vdW-DF-cx run on TiZr3S4Se4 (P3m1) finished: calculated band gap = 0.23 eV
hybrid DFT (HSE06) run on U2Nb (P6/mmm, #191) finished: calculated band gap = 0.00 eV
HISS+SOC run on Zr2Nb2Ge3 (C2/m), +2.25% biaxial strain in the (001) plane finished: calculated band gap = 0.00 eV
mBEEF run on MgSc4Al5 (P4/mmm, #123) finished: calculated band gap = 0.00 eV
DFT (LDA) run on WMo3Se3Te5 (P3m1), -1.5% biaxial strain in the (0001) plane (remark: doubtful: the gap is so narrow that the bands may be crossed or inverted) finished: calculated band gap = 0.14 eV
hybrid DFT (HSE06) run on Al5N2PAs2 (R3m), R3m order with 10% unlike pairs finished: calculated band gap = 0.00 eV
v2-sregTM run on AgCu2 (Cmcm, #63) finished: calculated band gap = 0.00 eV
hybrid DFT (HSE06) run on ZrTe (P-6m2), +3% uniaxial strain along [1-100] finished: calculated band gap = 0.00 eV